Computed values

## thiophene adsorbed on dried amorphous SiO2, with strained, exposed Si and 1.4 free OH per nm², molecular adsorbate, areal density 0.69 nm⁻²
r2SCAN+rVV10 results
remark: one small patch, and a learned potential made the glass; the surface is metastable, as it has a lower form
E_def(surface): 0.02 eV
ΔE_def of the adsorbate: 0.00 eV
interaction energy (E_int) of the distorted fragments, adsorbate and surface: -0.65 eV
nonlocal dispersion contribution to the adsorption energy: -0.34 eV